Formula	Space group	Case	Functional	Result
chalcopyrite CuGaTe₂	-	ε = +1.5% along [001], all other strain components zero	MACE-MPA-0 (machine-learned potential)	lowest zone-center optical phonon frequency (negative if imaginary) 61.57 cm^-1
Cu₂Al₂Te₃S	C2	-	DFT (PBEsol)	lowest zone-center optical phonon frequency (negative if imaginary) 60.87 cm^-1
PdPbS4	C2/m	on the lattice of PdSnS4	rVV10	lowest zone-center optical phonon frequency (negative if imaginary) 78.14 cm^-1
Y₃Hg₂Ga	P4/mmm	-	PET-OMat-S (machine-learned potential)	lowest zone-center optical phonon frequency (negative if imaginary) 48.63 cm^-1
RbLiZnS₂	C2/c	under biaxial strain of +4.5% in the (100) plane, other dimensions fixed	DFT (PBEsol)	lowest zone-center optical phonon frequency (negative if imaginary) 38.84 cm^-1; average ε∞ 4.359; long-wavelength index of refraction (isotropic average) 2.088
Ba₄Pd₄Te₃Se	Imm2	under biaxial strain of +3% in the (010) plane, other dimensions fixed	DFT (PBEsol)	lowest zone-center optical phonon frequency (negative if imaginary) 39.78 cm^-1
Y₂VPO₈	I-4m2	-	PET-OMAD-S (machine-learned potential)	lowest zone-center optical phonon frequency (negative if imaginary) 106.6 cm^-1; directionally averaged lattice thermal conductivity κL at 300 K 8.059 W/m·K; 300 K lattice thermal conductivity (LTC) transverse to the c axis 6.370 W/m·K; lattice thermal conductivity in the c direction at 300 K 11.44 W/m·K; directionally averaged lattice thermal conductivity at 300 K without isotope scattering 8.068 W/m·K
In₆P₂AsSb₃	P3m1	-	PET-OMat-S (machine-learned potential)	lowest zone-center optical phonon frequency (negative if imaginary) 22.96 cm^-1; directionally averaged lattice thermal conductivity κL at 300 K 5.344 W/m·K; 300 K lattice thermal conductivity (LTC) transverse to the c axis 5.707 W/m·K; lattice thermal conductivity in the c direction at 300 K 4.618 W/m·K; directionally averaged lattice thermal conductivity at 300 K without isotope scattering 5.357 W/m·K